an adlayer of ZrCp on Al-terminated D023-ZrAl3(110), 2.45 nm² cell
functional: r2SCAN+rVV10//rev-vdW-DF2
remark: not checked against measurements
adlayer formation energy per adsorbate at 3.7/nm², with bulk Zr, gaseous CH₄ and gaseous H₂ as reference states: 4.33 eV
adlayer formation energy per adsorbate at 4.1/nm², with bulk Zr, gaseous CH₄ and gaseous H₂ as reference states: 4.54 eV